Computed values

ordered Hf0.6Ti0.4S2 [C2/m], ultrathin sheet, 2L by rVV10 → electron affinity 5.79 eV
Ca3Zn [Cmcm], neutral B interstitial, 24-atom cell, Ca-rich by PET-OMat-S (machine-learned potential) → defect formation energy 1.08 eV
(100)-oriented ordered Ba0.75Sr0.25 surface [C2/m], 15.3 Å thick by DFT (r2SCAN) → density of states within about 0.2 eV of the Fermi level 1.532 states/eV per atom
Cu3Co2Pt4 [C2/m] by DFT (r2SCAN) → density 15.01 g/cm³, mean distance to the nearest neighbour 2.607 Å, lattice constant a 8.333 Å, lattice constant b 3.758 Å, lattice constant c 8.021 Å, β of the conventional cell 106.5 °
(110)-oriented Ba3Au3Ag2 surface [Cmcm], 8.8 Å thick by DFT (LDA) (remark: doubtful: it includes the strain energy of another functional's geometry) → surface energy 0.95 J/m²
(001)-oriented NaRuBi2O6 surface [P21/c], 8.0 Å thick by DFT-PBEsol (remark: not the ground state) → density of states within about 0.2 eV of the Fermi level 0.345 states/eV per atom, spin polarisation near the Fermi level 0.36 %, largest spin moment on one atom 1.377 μB
LaRhSi2 [P21/m] by DFT (LDA) → density of states within about 0.2 eV of the Fermi level 0.654 states/eV per atom
Hf2CSn [R3m], (11-20) surface, 6.6 Å film by HSEsol → density of states within about 0.2 eV of the Fermi level 0.550 states/eV per atom
TaMo3Se8 [Pmm2] by rev-vdW-DF2 → density of states within about 0.4 eV of the Fermi level 0.345 states/eV per atom
NbPtCuNi3 [R3m] by DFT (LDA) (remark: doubtful: the average over energy may be far from the value at the Fermi level itself, and can even change the other way) → density of states within about 0.4 eV of the Fermi level 0.701 states/eV per atom
W2Mo4NbCrC8 [Cm] by MACE-MPA-0 (machine-learned potential) → volume 10.3 Å³ per atom
(100)-oriented Rb2N3I surface [P4/mbm], 6.2 Å thick by hybrid DFT (HSE06) → calculated band gap 4.79 eV